DFT results

With DFT-r2SCAN, we obtain for triclinic As2P (P1) an As 4s orbital occupancy per atom of 1.8, an occupied As 4s band centre relative to the VBM of -10.60 eV, an As 4p orbital occupancy per atom of 3.2, an occupied As 4p band centre relative to the VBM of -3.66 eV, a P 3p orbital occupancy per atom of 3.3 and an occupied P 3p band centre relative to the VBM of -3.63 eV. Calculations on rhombohedral LaIn3Te4 (R-3m) with r2SCAN+rVV10 yield a Te 5s orbital occupancy per atom of 1.7, a centre of gravity of the occupied Te 5s states with respect to the Fermi energy of -11.35 eV, a Te 5p orbital occupancy per atom of 4.3 and a centre of gravity of the occupied Te 5p states with respect to the Fermi energy of -2.92 eV. Calculations on cubic MnNiPdGa (F-43m) with DFT-r2SCAN yield a Ga 4s orbital occupancy per atom of 1.3, a centre of gravity of the occupied Ga 4s states with respect to the Fermi energy of -7.47 eV, a Ga 4p orbital occupancy per atom of 2.7 and a centre of gravity of the occupied Ga 4p states with respect to the Fermi energy of -3.84 eV. Calculations on Rb2U2HfTe6 (C2/m) with r2SCAN+rVV10 yield a Te 5s orbital occupancy per atom of 1.7, a centre of gravity of the occupied Te 5s states with respect to the Fermi energy of -11.37 eV, a Te 5p orbital occupancy per atom of 4.6 and a centre of gravity of the occupied Te 5p states with respect to the Fermi energy of -2.99 eV. Calculations on orthorhombic La2Co2Cu (Immm) with DFT-r2SCAN yield a Cu 3d orbital occupancy per atom of 9.7 and a centre of gravity of the occupied Cu 3d states with respect to the Fermi energy of -3.37 eV. With r2SCAN+rVV10, we obtain for monoclinic AuH3SBr3 (Pc) a Br 4p orbital occupancy per atom of 5.4 and a centre of gravity of the occupied Br 4p states with respect to the Fermi energy of -2.74 eV. Calculations on orthorhombic LiMnVO4 (Cmcm) with r2SCAN+U yield a Mn 3d orbital occupancy per atom of 5.1, an occupied Mn 3d band centre relative to the VBM of -2.31 eV, a V 3d orbital occupancy per atom of 2.9, an occupied V 3d band centre relative to the VBM of -4.39 eV, an O 2p orbital occupancy per atom of 5.0 and an occupied O 2p band centre relative to the VBM of -3.57 eV. Calculations on trigonal plutonium(III) oxysulfide (Pu2O2S) (P-3m1) with DFT-r2SCAN yield a S 3p orbital occupancy per atom of 4.5 and an occupied S 3p band centre relative to the VBM of -3.71 eV. With DFT-r2SCAN, we obtain for pyrochlore yttrium pyrogermanate (Fd-3m) an O 2p orbital occupancy per atom of 5.0 and an occupied O 2p band centre relative to the VBM of -2.23 eV. With DFT-r2SCAN, we obtain for tetragonal Ti6Co7Ga16 (I4/mmm) a Ti 3d orbital occupancy per atom of 3.0, a centre of gravity of the occupied Ti 3d states with respect to the Fermi energy of -1.61 eV, a Co 3d orbital occupancy per atom of 8.0, a centre of gravity of the occupied Co 3d states with respect to the Fermi energy of -1.73 eV, a Ga 4s orbital occupancy per atom of 1.0 and a centre of gravity of the occupied Ga 4s states with respect to the Fermi energy of -7.23 eV. With r2SCAN+rVV10, we obtain for monoclinic C4H12N6NiS2 (P2_1/c) a H 1s orbital occupancy per atom of 0.5, an occupied H 1s band centre relative to the VBM of -6.87 eV, a S 3p orbital occupancy per atom of 4.4 and an occupied S 3p band centre relative to the VBM of -3.09 eV. Calculations on tetragonal Ta4BAs (P4/mcc) with DFT-r2SCAN yield a Ta 5d orbital occupancy per atom of 4.0, a centre of gravity of the occupied Ta 5d states with respect to the Fermi energy of -2.87 eV, a B 2p orbital occupancy per atom of 2.6, a centre of gravity of the occupied B 2p states with respect to the Fermi energy of -4.00 eV, an As 4s orbital occupancy per atom of 1.4 and a centre of gravity of the occupied As 4s states with respect to the Fermi energy of -13.23 eV. Calculations on monoclinic La6Ti3O5Se9 (C2/m) with DFT-r2SCAN yield a La 5d orbital occupancy per atom of 1.4, a centre of gravity of the occupied La 5d states with respect to the Fermi energy of -3.84 eV, a La 4f orbital occupancy per atom of 0.2, a centre of gravity of the occupied La 4f states with respect to the Fermi energy of -3.03 eV, a Ti 3d orbital occupancy per atom of 2.3 and a centre of gravity of the occupied Ti 3d states with respect to the Fermi energy of -3.23 eV. With DFT-r2SCAN, we obtain for tetragonal Rh2WGa (P4/mmm) a Rh 4d orbital occupancy per atom of 8.3, a centre of gravity of the occupied Rh 4d states with respect to the Fermi energy of -3.39 eV, a W 5d orbital occupancy per atom of 4.8, a centre of gravity of the occupied W 5d states with respect to the Fermi energy of -3.20 eV, a Ga 4s orbital occupancy per atom of 1.0 and a centre of gravity of the occupied Ga 4s states with respect to the Fermi energy of -8.07 eV. With r2SCAN+U, we obtain for CaFeO3 (P-1) a Fe 3d orbital occupancy per atom of 5.7, an occupied Fe 3d band centre relative to the VBM of -5.54 eV, an O 2p orbital occupancy per atom of 5.1 and an occupied O 2p band centre relative to the VBM of -2.44 eV. With r2SCAN+rVV10, we obtain for Cs3RhCl7 (P4/mbm) a Cs 5p orbital occupancy per atom of 6.0, an occupied Cs 5p band centre relative to the VBM of -6.26 eV, a Rh 4d orbital occupancy per atom of 7.3, an occupied Rh 4d band centre relative to the VBM of -2.96 eV, a Cl 3p orbital occupancy per atom of 5.5 and an occupied Cl 3p band centre relative to the VBM of -1.67 eV. Calculations on MnFe(PO4)2 (Pmn21) with r2SCAN+U yield a Mn 3d orbital occupancy per atom of 4.9, an occupied Mn 3d band centre relative to the VBM of -3.37 eV, a Fe 3d orbital occupancy per atom of 5.6, an occupied Fe 3d band centre relative to the VBM of -6.25 eV, a P 3p orbital occupancy per atom of 1.0 and an occupied P 3p band centre relative to the VBM of -5.62 eV. Calculations on monoclinic Sc3Zn4In2 (C2/m) with DFT-r2SCAN yield an In 5p orbital occupancy per atom of 3.2 and a centre of gravity of the occupied In 5p states with respect to the Fermi energy of -2.28 eV. Calculations on orthorhombic Mn2Pd5Ge (Pbam) with DFT-r2SCAN yield a Mn 3d orbital occupancy per atom of 5.4, a centre of gravity of the occupied Mn 3d states with respect to the Fermi energy of -3.35 eV, a Pd 4d orbital occupancy per atom of 9.4, a centre of gravity of the occupied Pd 4d states with respect to the Fermi energy of -3.40 eV, a Ge 4s orbital occupancy per atom of 1.4 and a centre of gravity of the occupied Ge 4s states with respect to the Fermi energy of -9.63 eV. Calculations on monoclinic C14H10ClN3Pd (C2/c) with r2SCAN+rVV10 yield a H 1s orbital occupancy per atom of 0.7, an occupied H 1s band centre relative to the VBM of -6.63 eV, a Cl 3p orbital occupancy per atom of 5.6 and an occupied Cl 3p band centre relative to the VBM of -2.20 eV. With DFT-r2SCAN, we obtain for monoclinic Tl2TcF7 (C2/c) a F 2p orbital occupancy per atom of 5.5 and an occupied F 2p band centre relative to the VBM of -3.82 eV. Calculations on orthorhombic MgZn6Al2 (Immm) with DFT-r2SCAN yield a Zn 3d orbital occupancy per atom of 10, a centre of gravity of the occupied Zn 3d states with respect to the Fermi energy of -8.04 eV, an Al 3p orbital occupancy per atom of 3.1 and a centre of gravity of the occupied Al 3p states with respect to the Fermi energy of -4.39 eV. With DFT-r2SCAN, we obtain for orthorhombic SrAg2GaAl (Imm2) an Ag 4d orbital occupancy per atom of 9.8, a centre of gravity of the occupied Ag 4d states with respect to the Fermi energy of -5.18 eV, a Ga 4s orbital occupancy per atom of 1.3, a centre of gravity of the occupied Ga 4s states with respect to the Fermi energy of -6.55 eV, a Ga 4p orbital occupancy per atom of 2.8 and a centre of gravity of the occupied Ga 4p states with respect to the Fermi energy of -2.47 eV. With r2SCAN+U, we obtain for triclinic Na4FeAl3O8 (P1) a Fe 3d orbital occupancy per atom of 5.7, an occupied Fe 3d band centre relative to the VBM of -4.71 eV, an Al 3p orbital occupancy per atom of 0.7, an occupied Al 3p band centre relative to the VBM of -3.00 eV, an O 2p orbital occupancy per atom of 5.3 and an occupied O 2p band centre relative to the VBM of -2.00 eV. Calculations on Tb3Co2Ge4 (C2/m) with DFT-r2SCAN yield a Tb 5d orbital occupancy per atom of 2.3, a centre of gravity of the occupied Tb 5d states with respect to the Fermi energy of -2.62 eV, a Co 3d orbital occupancy per atom of 7.9, a centre of gravity of the occupied Co 3d states with respect to the Fermi energy of -2.10 eV, a Ge 4s orbital occupancy per atom of 1.4 and a centre of gravity of the occupied Ge 4s states with respect to the Fermi energy of -8.94 eV. With DFT-r2SCAN, we obtain for rhombohedral NbCo (R-3m) a Nb 4d orbital occupancy per atom of 4.3, a centre of gravity of the occupied Nb 4d states with respect to the Fermi energy of -2.32 eV, a Co 3d orbital occupancy per atom of 7.7 and a centre of gravity of the occupied Co 3d states with respect to the Fermi energy of -2.40 eV. With DFT-r2SCAN, we obtain for orthorhombic Y2AlSi (Amm2) an Y 4d orbital occupancy per atom of 2.1, a centre of gravity of the occupied Y 4d states with respect to the Fermi energy of -1.69 eV, an Al 3p orbital occupancy per atom of 2.3, a centre of gravity of the occupied Al 3p states with respect to the Fermi energy of -2.25 eV, a Si 3p orbital occupancy per atom of 3.1 and a centre of gravity of the occupied Si 3p states with respect to the Fermi energy of -2.52 eV. Calculations on tetragonal EuRu2Ge2 (I4/mmm) with DFT-r2SCAN yield a Ge 4s orbital occupancy per atom of 1.3, a centre of gravity of the occupied Ge 4s states with respect to the Fermi energy of -9.09 eV, a Ge 4p orbital occupancy per atom of 2.7 and a centre of gravity of the occupied Ge 4p states with respect to the Fermi energy of -3.27 eV. Calculations on NaTlFeCl5 (C2/c) with r2SCAN+U+rVV10 yield a Tl 6s orbital occupancy per atom of 2.0, an occupied Tl 6s band centre relative to the VBM of -2.71 eV, a Tl 6p orbital occupancy per atom of 0.7, a Fe 3d orbital occupancy per atom of 5.8, an occupied Fe 3d band centre relative to the VBM of -5.92 eV and a Cl 3p orbital occupancy per atom of 5.5. Calculations on monoclinic Rb2Pm2NpS6 (C2/m) with r2SCAN+rVV10 yield a S 3p orbital occupancy per atom of 4.8 and an occupied S 3p band centre relative to the VBM of -1.79 eV. Calculations on triclinic C9H6AuClN3PS3 (P-1) with r2SCAN+rVV10 yield an Au 5d orbital occupancy per atom of 9.6, an occupied Au 5d band centre relative to the VBM of -2.06 eV, a C 2p orbital occupancy per atom of 2.8, an occupied C 2p band centre relative to the VBM of -4.62 eV, a P 3p orbital occupancy per atom of 2.6 and an occupied P 3p band centre relative to the VBM of -4.96 eV. Calculations on NH4CH2NS2 (Pca21) with r2SCAN+rVV10 yield a S 3p orbital occupancy per atom of 4.5 and an occupied S 3p band centre relative to the VBM of -1.67 eV.